Calculated properties

| Formula | Theory | Remark | Result |
|---|---|---|---|
| Pnnm PtGe2(110) on Pnma LaInO3(001) | r2SCAN+rVV10 | this method failed a lab check: work of separation | work of separation W_sep 1.29 J/m2 |
| Cu₃Sn(001)/ZrSi₂(021) junction | r2SCAN+rVV10 | - | work of separation W_sep 1.92 J/m2; shortest nearest-neighbor distance across the interface 2.37 Å; contact potential difference V_CPD -0.256 eV |
| In₆S₇(001)/BeO(10-10) junction | r2SCAN+rVV10 | - | work of separation W_sep 0.566 J/m2; shortest nearest-neighbor distance across the interface 2.26 Å; interface dipole -0.176 eV |
| P6/mmm ZrB2(11-20) on P42/nmc ZrO2(001) | r2SCAN+rVV10 | this method failed a lab check: work of separation | work of separation W_sep 2.34 J/m2 |